{"formula": "the gas-phase reaction Hf(iPr)(OMe)3 → Hf(OMe)3 + iPr", "xc": "a collision-limit estimate on ωB97M(2)//PBE0-D3(BJ)", "remark": "not checked against measurements", "log10 of the upper limit to the high-pressure-limit rate constant (s⁻¹) at 200 °C": -11.3, "log10 of the upper limit to the high-pressure-limit rate constant (s⁻¹) at 300 °C": -5.8, "log10 of the upper limit to the high-pressure-limit rate constant (s⁻¹) at 400 °C": -1.9}
{"formula": "gas-phase reaction [Zr(SiH3)4]2 → 2 Zr(SiH3)4", "xc": "a collision-limit estimate on r2SCAN-D4//PBE0-D3(BJ)", "remark": "not checked against measurements; a species has a lower, rearranged form", "log10 of the upper limit to the high-pressure-limit rate constant (s⁻¹) at 200 °C": -21.7, "log10 of the upper limit to the high-pressure-limit rate constant (s⁻¹) at 300 °C": -13.7, "log10 of the upper limit to the high-pressure-limit rate constant (s⁻¹) at 400 °C": -8.2}
{"formula": "gas-phase reaction TaF5(NH3) → TaF5 + NH3", "xc": "a collision-limit estimate on PBE0-D3(BJ)", "remark": "not checked against measurements", "log10 of the upper limit to the high-pressure-limit rate constant (s⁻¹) at 200 °C": 3.3, "log10 of the upper limit to the high-pressure-limit rate constant (s⁻¹) at 300 °C": 5.6, "log10 of the upper limit to the high-pressure-limit rate constant (s⁻¹) at 400 °C": 7.2}
{"formula": "gas-phase reaction Sc(OMe)3 → Sc(OMe)2 + OMe", "xc": "a collision-limit estimate on PBE0-D3(BJ)", "remark": "not checked against measurements", "log10 of the upper limit to the high-pressure-limit rate constant (s⁻¹) at 200 °C": -31.0, "log10 of the upper limit to the high-pressure-limit rate constant (s⁻¹) at 300 °C": -22.3, "log10 of the upper limit to the high-pressure-limit rate constant (s⁻¹) at 400 °C": -16.2}
{"formula": "gas-phase reaction Zn(C5Me5)2 → Zn(C5Me5) + C5Me5", "xc": "a collision-limit estimate on PBE0-D3(BJ)", "remark": "not checked against measurements", "log10 of the upper limit to the high-pressure-limit rate constant (s⁻¹) at 200 °C": -5.0, "log10 of the upper limit to the high-pressure-limit rate constant (s⁻¹) at 300 °C": -0.7, "log10 of the upper limit to the high-pressure-limit rate constant (s⁻¹) at 400 °C": 2.3}
{"formula": "the gas-phase reaction Co(triaz)3 → Co(triaz)2 + triaz", "case": "triaz: 1,3-diisopropyltriazenido", "xc": "a collision-limit estimate on ωB97M-V//PBE0-D3(BJ)", "remark": "not checked against measurements; the functionals disagree widely; a ground state's spin is unsure", "log10 of the upper limit to the high-pressure-limit rate constant (s⁻¹) at 200 °C": 3.6, "log10 of the upper limit to the high-pressure-limit rate constant (s⁻¹) at 300 °C": 7.3, "log10 of the upper limit to the high-pressure-limit rate constant (s⁻¹) at 400 °C": 9.9}
{"formula": "gas-phase reaction Ti(OMe)3(OiPr) → Ti(OMe)3 + OiPr", "xc": "a collision-limit estimate on PBE0-D3(BJ)", "remark": "not checked against measurements", "log10 of the upper limit to the high-pressure-limit rate constant (s⁻¹) at 200 °C": -22.3, "log10 of the upper limit to the high-pressure-limit rate constant (s⁻¹) at 300 °C": -14.8, "log10 of the upper limit to the high-pressure-limit rate constant (s⁻¹) at 400 °C": -9.6}
{"formula": "gas-phase reaction Zr(NH2)(OMe)3 → Zr(NH2)(OMe)2 + OMe", "xc": "a collision-limit estimate on r2SCAN-D4//PBE0-D3(BJ)", "remark": "not checked against measurements", "log10 of the upper limit to the high-pressure-limit rate constant (s⁻¹) at 200 °C": -30.3, "log10 of the upper limit to the high-pressure-limit rate constant (s⁻¹) at 300 °C": -21.7, "log10 of the upper limit to the high-pressure-limit rate constant (s⁻¹) at 400 °C": -15.7}
{"formula": "gas-phase reaction Bi(CF3)3 → Bi(CF3)2 + CF3", "xc": "a collision-limit estimate on ωB97M(2)//PBE0-D3(BJ)", "remark": "not checked against measurements", "log10 of the upper limit to the high-pressure-limit rate constant (s⁻¹) at 200 °C": -2.1, "log10 of the upper limit to the high-pressure-limit rate constant (s⁻¹) at 300 °C": 1.7}
{"formula": "gas-phase reaction Cu(nacnac)(PH3) → Cu(nacnac) + PH3", "case": "nacnac: N,N'-dimethyl-2,4-pentanediiminato", "xc": "a collision-limit estimate on ωB97M-V//PBE0-D3(BJ)", "remark": "not checked against measurements", "log10 of the upper limit to the high-pressure-limit rate constant (s⁻¹) at 200 °C": 6.2, "log10 of the upper limit to the high-pressure-limit rate constant (s⁻¹) at 300 °C": 8.2, "log10 of the upper limit to the high-pressure-limit rate constant (s⁻¹) at 400 °C": 9.5}
{"formula": "the gas-phase reaction LaCp2H → LaCp2 + H", "xc": "a collision-limit estimate on CCSD(T)//PBE0-D3(BJ)", "remark": "not checked against measurements; a large T1 diagnostic", "log10 of the upper limit to the high-pressure-limit rate constant (s⁻¹) at 200 °C": -15.8, "log10 of the upper limit to the high-pressure-limit rate constant (s⁻¹) at 300 °C": -10.1, "log10 of the upper limit to the high-pressure-limit rate constant (s⁻¹) at 400 °C": -6.1}
{"formula": "the gas-phase reaction Sr(NEt2)2 → Sr(NEt2) + NEt2", "xc": "a collision-limit estimate on ωB97M-V//PBE0-D3(BJ)", "remark": "not checked against measurements", "log10 of the upper limit to the high-pressure-limit rate constant (s⁻¹) at 400 °C": -1.8}
{"formula": "gas-phase reaction Ta(CF3)Cl4 → TaCl4 + CF3", "xc": "a collision-limit estimate on ωB97M-V//PBE0-D3(BJ)", "remark": "not checked against measurements", "log10 of the upper limit to the high-pressure-limit rate constant (s⁻¹) at 200 °C": -2.4, "log10 of the upper limit to the high-pressure-limit rate constant (s⁻¹) at 300 °C": 1.4}
{"formula": "gas-phase reaction SnMe3(Me-amd) → SnMe3 + Me-amd", "case": "Me-amd: N,N'-dimethylacetamidinato", "xc": "a collision-limit estimate on CCSD(T)//PBE0-D3(BJ)", "remark": "not checked against measurements; the program warned about an electronic state", "log10 of the upper limit to the high-pressure-limit rate constant (s⁻¹) at 200 °C": -14.7, "log10 of the upper limit to the high-pressure-limit rate constant (s⁻¹) at 300 °C": -8.6, "log10 of the upper limit to the high-pressure-limit rate constant (s⁻¹) at 400 °C": -4.4}
{"formula": "gas-phase reaction Ru(CO)4(SMe2) → Ru(CO)4 + Me2S", "xc": "a collision-limit estimate on PBE0-D3(BJ)", "remark": "not checked against measurements", "log10 of the upper limit to the high-pressure-limit rate constant (s⁻¹) at 200 °C": 6.6}
{"formula": "gas-phase reaction TaF5(AsH3) → TaF5 + AsH3", "xc": "a collision-limit estimate on PBE0-D3(BJ)", "remark": "not checked against measurements; at the collision or kT/h limit", "log10 of the upper limit to the high-pressure-limit rate constant (s⁻¹) at 300 °C": 13.1}
{"formula": "gas-phase reaction Ti(allyl)Cl3 → TiCl3 + allyl", "xc": "a collision-limit estimate on CCSD(T)//PBE0-D3(BJ)", "remark": "not checked against measurements; the program warned about an electronic state", "log10 of the upper limit to the high-pressure-limit rate constant (s⁻¹) at 300 °C": 1.5}
{"formula": "the gas-phase reaction Sn(C5Me5)2 → Sn(C5Me5) + C5Me5", "xc": "a collision-limit estimate on PBE0-D3(BJ)", "remark": "not checked against measurements", "log10 of the upper limit to the high-pressure-limit rate constant (s⁻¹) at 200 °C": -5.6, "log10 of the upper limit to the high-pressure-limit rate constant (s⁻¹) at 300 °C": -1.1, "log10 of the upper limit to the high-pressure-limit rate constant (s⁻¹) at 400 °C": 2.0}
{"formula": "the gas-phase reaction Pd(PF3)4 → Pd(PF3)3 + PF3", "xc": "a collision-limit estimate on CCSD(T)//PBE0-D3(BJ)", "remark": "not checked against measurements; at the collision or kT/h limit", "log10 of the upper limit to the high-pressure-limit rate constant (s⁻¹) at 400 °C": 13.1}
{"formula": "gas-phase reaction [ZnMeCl]2 → 2 ZnMeCl", "xc": "a collision-limit estimate on ωB97M(2)//PBE0-D3(BJ)", "remark": "not checked against measurements", "log10 of the upper limit to the high-pressure-limit rate constant (s⁻¹) at 200 °C": 9.5, "log10 of the upper limit to the high-pressure-limit rate constant (s⁻¹) at 300 °C": 10.8, "log10 of the upper limit to the high-pressure-limit rate constant (s⁻¹) at 400 °C": 11.6}
{"formula": "gas-phase reaction WOCl4(AsH3) → WOCl4 + AsH3", "xc": "a collision-limit estimate on PBE0-D3(BJ)", "remark": "not checked against measurements; at the collision or kT/h limit", "log10 of the upper limit to the high-pressure-limit rate constant (s⁻¹) at 200 °C": 13.0}
{"formula": "gas-phase reaction Lu(OMe)3 → Lu(OMe)2 + OMe", "xc": "a collision-limit estimate on ωB97M(2)//PBE0-D3(BJ)", "remark": "not checked against measurements", "log10 of the upper limit to the high-pressure-limit rate constant (s⁻¹) at 200 °C": -29.1, "log10 of the upper limit to the high-pressure-limit rate constant (s⁻¹) at 300 °C": -20.8, "log10 of the upper limit to the high-pressure-limit rate constant (s⁻¹) at 400 °C": -14.9}
{"formula": "the gas-phase reaction [Sr(OEt)2]2 → 2 Sr(OEt)2", "xc": "a collision-limit estimate on ωB97M(2)//PBE0-D3(BJ)", "remark": "not checked against measurements", "log10 of the upper limit to the high-pressure-limit rate constant (s⁻¹) at 200 °C": -7.4, "log10 of the upper limit to the high-pressure-limit rate constant (s⁻¹) at 300 °C": -2.6, "log10 of the upper limit to the high-pressure-limit rate constant (s⁻¹) at 400 °C": 0.8}
{"formula": "gas-phase reaction InF3(py) → InF3 + pyridine", "case": "py: pyridine", "xc": "a collision-limit estimate on PBE0-D3(BJ)", "remark": "not checked against measurements", "log10 of the upper limit to the high-pressure-limit rate constant (s⁻¹) at 200 °C": 1.1, "log10 of the upper limit to the high-pressure-limit rate constant (s⁻¹) at 300 °C": 4.0, "log10 of the upper limit to the high-pressure-limit rate constant (s⁻¹) at 400 °C": 6.0}